{"compound": "Li2RaPbSe4", "space_group": "I-42m", "method": "HSE", "V/N [A^3/atom]": 28.7}
{"compound": "LiCu4S4", "space_group": "P-3m1", "method": "PET-OMat-S (machine-learned potential)", "Voigt–Reuss–Hill shear modulus [GPa]": 15.98, "Young's modulus (Voigt–Reuss–Hill average) [GPa]": 43.50, "elastic constant C11 [GPa]": 123.9, "elastic constant C12 [GPa]": 70.15, "elastic constant C13 [GPa]": 10.92, "elastic constant C33 [GPa]": 75.52}
{"compound": "hexagonal Nb₃InO₉", "space_group": "P6mm, No. 183", "system": "on the lattice of W3InO9", "method": "r²SCAN", "density of electronic states g(E) within roughly 0.4 eV on either side of the Fermi level [states/eV per atom]": 0.404}
{"compound": "tetragonal La₃Ni₂S₆", "space_group": "I4/mmm, No. 139", "system": "-1.2% biaxial strain in the (001) plane", "method": "optB86b-vdW", "density of electronic states g(E) within roughly 0.4 eV on either side of the Fermi level [states/eV per atom]": 0.617}